Computed values

Ag1 Cr1 F6 Ni1 (P-31c, No. 163); r2SCAN+U; dE_g/dP -85.8 meV/GPa; computed volumetric deformation potential of the energy gap 4.52 eV; computed slope of the minimum direct gap vs. ln(V/V0) 4.59 eV; normalized volume derivative of the magnetic moment, (V/M)(dM/dV) 0.02; inverse volume compressibility 52.7 GPa
Al7 Bi4 Fe1 O18 (P2, No. 3); r2SCAN+U; V/N 12.2 Å^3/atom
Pb3O2(SO3) (Cmc21); r2SCAN+rVV10; ΔHf -1.38 eV per atom
Ba2 F10 H1 P1 (P-1, No. 2); r2SCAN; mean Bader atomic volume of barium 24.6 Å^3; mean Bader atomic volume of phosphorus 2.1 Å^3; mean Bader atomic volume of hydrogen 0.9 Å^3; mean Bader atomic volume of fluorine 14.9 Å^3
As2 Fe2 Y1 (I4/mmm, No. 139); r2SCAN; electric field gradient Vzz at Y -3.44 ×10²¹ V/m²; asymmetry parameter of the electric field gradient at Y 0.63; electric field gradient Vzz at Fe 4.48 ×10²¹ V/m²; asymmetry parameter of the electric field gradient at Fe 0.40; electric field gradient Vzz at As 6.14 ×10²¹ V/m²; asymmetry parameter of the electric field gradient at As 0.18
Cs2KBi2Cl9 (P321); r2SCAN shifted to the HSE06 gap + spin-orbit coupling; static refractive index n(0) 1.92; ion-clamped dielectric constant 3.67; index of refraction at 589 nm 2.01; double refraction at long wavelengths 0.004; Δn(589 nm) 0.003; Abbe coefficient 11
Eu1 O4 P1 (P21/c, No. 14); r2SCAN; single-crystal elastic constant C44 53.7 GPa; single-crystal elastic constant C55 52.7 GPa; single-crystal elastic constant C66 52.3 GPa; single-crystal elastic constant C15 1.8 GPa; single-crystal elastic constant C25 -15.0 GPa; single-crystal elastic constant C35 -16.2 GPa
CdSeCl (P2/m); r2SCAN+rVV10; ΔHf -0.88 eV per atom
Ag2 F8 Ni1 (P21/c, No. 14); r2SCAN+U; V/N 13.2 Å^3/atom
La3 Rh2 (R-3c, No. 167); r2SCAN; La 5d orbital occupancy per atom 2.0; band center ε_5d − EF of occupied La states -2.02 eV; La 4f orbital occupancy per atom 0.2; band center ε_4f − EF of occupied La states -2.12 eV; Rh 4d orbital occupancy per atom 8.3; band center ε_4d − EF of occupied Rh states -2.62 eV
Ba1 Ge2 Pt1 Si1 (I4mm, No. 107); r2SCAN; closest Pt–Si contact distance 2.44 Å; closest Pt–Ge contact distance 2.56 Å; closest Ba–Ge contact distance 3.36 Å
Cu1 F6 Li1 Tl1 (P-31c, No. 163); r2SCAN; hole eff. mass (ab plane) 7.4 m_e
Pt3 Si1 Y4 (Pmm2, No. 25); r2SCAN; mean Bader atomic volume of yttrium 15.5 Å^3; mean Bader atomic volume of platinum 29.9 Å^3; mean Bader atomic volume of silicon 26.4 Å^3
Cr1 O6 Pd1 Sb1 (P42nm, No. 102); r2SCAN+U; Sb 5p orbital occupancy per atom 1.0; mean energy of the filled antimony 5p states measured from the valence band edge -5.73 eV; O 2p orbital occupancy per atom 5.0; mean energy of the filled oxygen 2p states measured from the valence band edge -3.69 eV
Cu3 Ga8 La3 (Immm, No. 71); r2SCAN; mean Bader atomic volume of lanthanum 21.7 Å^3; mean Bader atomic volume of copper 16.1 Å^3; mean Bader atomic volume of gallium 19.2 Å^3
Ca2 S6 Sc1 U1 (P21/c, No. 14); r2SCAN; electron effective mass along [001] 2.0 m_e; conduction-band effective mass along b 2.8 m_e; effective electron mass along a* 21 m_e